Calculated properties

1. CaW2Al4 (I4/mmm): r²SCAN permittivity at 633 nm (ε1) 3.1, permittivity at 633 nm (ε2) 15
2. Tl4Br3F2 (C2/m): r2SCAN+rVV10 permittivity at 633 nm (ε1) 2.4, permittivity at 633 nm (ε2) 2.7
3. ZrMoP (Pnma): r²SCAN permittivity at 633 nm (ε1) 6.5, permittivity at 633 nm (ε2) 17
4. Cr3GeC2 (P63/mmc): r²SCAN permittivity at 633 nm (ε1) 2.2, permittivity at 633 nm (ε2) 21
5. Sr4As (Pm-3m): r2SCAN+rVV10 permittivity at 633 nm (ε1) 0.83, permittivity at 633 nm (ε2) 6.2
6. Ni4Pt3 (I4/mmm): r²SCAN permittivity at 633 nm (ε1) -16, permittivity at 633 nm (ε2) 19
7. Ca4Cd3In (I4/mmm): r²SCAN permittivity at 633 nm (ε1) -2.0, permittivity at 633 nm (ε2) 8.8
8. CaMg3Ag2 (P63/mmc): r²SCAN permittivity at 633 nm (ε1) -17, permittivity at 633 nm (ε2) 13